With HSE06+D3(BJ), we obtain for Bi substituting for Se (site 1 of 2) in Ga2SeS (Pmn21) (1 in 8) a theoretical widest gap in the density of states around EF of 1.101 eV and a theoretical highest occupied to lowest unoccupied eigenvalue gap of 0.000 eV.
Calculations on P at the Sb position (PSb) in a sheet of SbBO3 (1/6 substitution) with HSE yield a theoretical widest gap in the density of states around EF of 4.727 eV and a theoretical highest occupied to lowest unoccupied eigenvalue gap of 4.727 eV.
With DD-RSH-CAM, we obtain for Pt at the Li position (PtLi) in LiLa2FeO6 (R-3, rhombohedral) (1/4 substitution) (remark: not the ground state) a theoretical widest gap in the density of states around EF of 1.742 eV, a theoretical highest occupied to lowest unoccupied eigenvalue gap of 1.742 eV, a total spin magnetic moment of the cell of 15 μ_B and a maximum atom-resolved spin moment of 3.856 μ_B.
Calculations on neutral As on the Sb site (AsSb) in Al6As5Sb (Pmm2, orthorhombic) (supercell of 48 atoms) with HSE yield a theoretical widest gap in the density of states around EF of 1.680 eV and a theoretical highest occupied to lowest unoccupied eigenvalue gap of 1.680 eV.
With DD-r2SCANH, we obtain for a neutral S-on-Se antisite in Zn4S2SeTe (I-4) (32-atom cell) a theoretical widest gap in the density of states around EF of 2.958 eV and a theoretical highest occupied to lowest unoccupied eigenvalue gap of 2.958 eV.
With HSE, we obtain for chalcopyrite zinc tin arsenide a theoretical widest gap in the density of states around EF of 0.770 eV and a theoretical highest occupied to lowest unoccupied eigenvalue gap of 0.770 eV. In the lab, it shows a band gap of 0.7 eV.
Calculations on I at the Te position (ITe) in MgZn3Se3Te (P3m1, trigonal) (1/4 substitution) with HSE yield a theoretical widest gap in the density of states around EF of 1.785 eV and a theoretical highest occupied to lowest unoccupied eigenvalue gap of 0.000 eV.
With HSE, we obtain for a neutral vacant Al site (VAl) (site 1 of 2) in ScInAl2N4 (Pmm2, orthorhombic) (supercell of 32 atoms) a theoretical widest gap in the density of states around EF of 2.215 eV and a theoretical highest occupied to lowest unoccupied eigenvalue gap of 0.000 eV.